Simulation summary

Q: What does r2SCAN give for In₂Ba₈P [C2/m, No. 12]?
A: The elastic constant C44 is 3.8 GPa, the elastic constant C55 is 4.2 GPa, the elastic constant C66 is 9.7 GPa, the elastic constant C15 is -1.7 GPa, the elastic constant C25 is 2.4 GPa and the elastic constant C35 is -0.2 GPa.

Q: What does r2SCAN give for SnZn₂Au₄Mg [R3̄m, No. 166]?
A: The elastic constant C11 is 139 GPa, the elastic constant C12 is 85.5 GPa, the elastic constant C13 is 59.6 GPa, the elastic constant C33 is 83.1 GPa, the elastic constant C44 is 4.9 GPa and the elastic constant C14 is -5.4 GPa.

Task: estimate the r2SCAN result for lanarkite-type MoPb₂O₅.
Answer: elastic constant C46 2.0 GPa

Q: What does r2SCAN+rVV10 give for ErO₂H₂Cl [P2₁/m, No. 11]?
A: The elastic constant C46 is 5.6 GPa.

Q: What does r2SCAN give for SnVTiC [P3̄m1, No. 164]?
A: The elastic constant C11 is 263 GPa, the elastic constant C12 is 97.1 GPa, the elastic constant C13 is 86.0 GPa, the elastic constant C33 is 283 GPa, the elastic constant C44 is 100 GPa and the elastic constant C14 is -2.0 GPa.

Task: estimate the r2SCAN+U result for La2MgVO6 [P21/c].
Answer: elastic constant C44 84.1 GPa, elastic constant C55 88.8 GPa, elastic constant C66 81.6 GPa, elastic constant C15 -8.3 GPa, elastic constant C25 3.1 GPa and elastic constant C35 -0.2 GPa

Task: estimate the r2SCAN result for YNbO4 [P2/c].
Answer: elastic constant C44 62.2 GPa, elastic constant C55 59.6 GPa, elastic constant C66 65.3 GPa, elastic constant C15 21.1 GPa, elastic constant C25 4.6 GPa and elastic constant C35 -1.0 GPa

Task: estimate the r2SCAN result for wurtzite BeTe.
Answer: elastic constant C11 120 GPa, elastic constant C12 33.6 GPa, elastic constant C13 20.6 GPa, elastic constant C33 140 GPa and elastic constant C44 35.3 GPa

Task: estimate the r2SCAN result for AgCu₃ [Pmmm, No. 47].
Answer: elastic constant C44 82.5 GPa, elastic constant C55 40.2 GPa and elastic constant C66 79.1 GPa

Q: What does r2SCAN give for NbLiO₃ [C2/c, No. 15]?
A: The elastic constant C44 is 7.6 GPa, the elastic constant C55 is 25.7 GPa, the elastic constant C66 is 47.5 GPa, the elastic constant C15 is -18.4 GPa, the elastic constant C25 is -0.2 GPa and the elastic constant C35 is -12.8 GPa.

Task: estimate the r2SCAN result for Pt2CuAu [C2/m].
Answer: elastic constant C46 5.2 GPa

Task: estimate the r2SCAN result for Pd₃Y [P6₃/mmc, No. 194].
Answer: elastic constant C11 201 GPa, elastic constant C12 99.2 GPa, elastic constant C13 99.8 GPa, elastic constant C33 219 GPa and elastic constant C44 38.9 GPa

Task: estimate the r2SCAN result for Ca3Ni2Ga3 [Cmcm].
Answer: elastic constant C44 30.5 GPa, elastic constant C55 33.9 GPa and elastic constant C66 23.3 GPa

Q: What does r2SCAN give for Y4MgRh [F-43m]?
A: The elastic constant C11 is 86.3 GPa, the elastic constant C12 is 38.7 GPa and the elastic constant C44 is 23.0 GPa.

Q: What does r2SCAN give for Zn₂CaF₆ [C2/m, No. 12]?
A: The elastic constant C44 is 33.4 GPa, the elastic constant C55 is 36.2 GPa, the elastic constant C66 is 12.8 GPa, the elastic constant C15 is 5.9 GPa, the elastic constant C25 is 5.6 GPa and the elastic constant C35 is -13.9 GPa.

Q: What does r2SCAN give for BiSrO₃ [C2/c, No. 15]?
A: The elastic constant C44 is 49.9 GPa, the elastic constant C55 is 64.1 GPa, the elastic constant C66 is 50.6 GPa, the elastic constant C15 is 1.7 GPa, the elastic constant C25 is 13.4 GPa and the elastic constant C35 is 0.2 GPa.

Task: estimate the r2SCAN+rVV10 result for InTl₃O₃ [P2₁/m, No. 11].
Answer: elastic constant C11 36.1 GPa, elastic constant C12 14.8 GPa, elastic constant C13 16.1 GPa, elastic constant C22 110 GPa, elastic constant C23 16.1 GPa and elastic constant C33 54.2 GPa

Q: What does r2SCAN give for InMg₅Sc₄ [C2/m, No. 12]?
A: The elastic constant C46 is -15.6 GPa.

Q: What does r2SCAN+rVV10 give for SrAu2GeSe4 [I222]?
A: The elastic constant C11 is 80.6 GPa, the elastic constant C12 is 18.3 GPa, the elastic constant C13 is 32.8 GPa, the elastic constant C22 is 48.2 GPa, the elastic constant C23 is 24.4 GPa and the elastic constant C33 is 33.8 GPa.

Q: What does r2SCAN+U+rVV10 give for Mn(H₂PO₄)₂·2H₂O [P2₁/c, No. 14]?
A: The elastic constant C11 is 68.4 GPa, the elastic constant C12 is 38.0 GPa, the elastic constant C13 is 31.2 GPa, the elastic constant C22 is 99.2 GPa, the elastic constant C23 is 49.0 GPa and the elastic constant C33 is 84.5 GPa.

Task: estimate the r2SCAN result for Al₂Ru₂YB [P4/mmm, No. 123].
Answer: elastic constant C11 371 GPa, elastic constant C12 91.4 GPa, elastic constant C13 55.9 GPa, elastic constant C33 268 GPa, elastic constant C44 70.2 GPa and elastic constant C66 116 GPa

Task: estimate the r2SCAN result for RhCoAs₂ [P2₁/m, No. 11].
Answer: elastic constant C11 285 GPa, elastic constant C12 121 GPa, elastic constant C13 111 GPa, elastic constant C22 254 GPa, elastic constant C23 117 GPa and elastic constant C33 232 GPa

Task: estimate the r2SCAN result for PdRu₂Hf₃ [P4/mmm, No. 123].
Answer: elastic constant C11 320 GPa, elastic constant C12 107 GPa, elastic constant C13 152 GPa, elastic constant C33 237 GPa, elastic constant C44 70.9 GPa and elastic constant C66 59.5 GPa

Q: What does r2SCAN give for In₃MgSr₃ [C2/m, No. 12]?
A: The elastic constant C46 is 2.1 GPa.